First-principles data

Calculations on As4S3Se3 (space group Cm, #8) (biaxial ε_∥ = -2.25%, (100) plane) with PBE+D3(BJ) yield a total energy per atom referenced to zero strain of 8.302 meV/atom and an average in-plane stress (tensile positive) of -2.605 GPa.

With AM05, we obtain for YLuO3 (space group P3m1, #156) (uniaxial strain ε = -1% along [11-20]) a total energy per atom referenced to zero strain of 0.244 meV/atom and a uniaxial stress (tension positive) of -0.576 GPa.

Calculations on AgMo5 (space group P2/m, #10) (uniaxial strain ε = -1% along [001]) with MACE-MPA-0 (machine-learned potential) yield a total energy per atom referenced to zero strain of 0.987 meV/atom and a uniaxial stress (tension positive) of -1.961 GPa.

Calculations on Ti2ZrHfO8 (space group Pmmm, #47) (biaxial ε_∥ = -2%, (001) plane) with PET-OMat-S (machine-learned potential) yield a total energy per atom referenced to zero strain of 16.79 meV/atom and an average in-plane stress (tensile positive) of -11.86 GPa.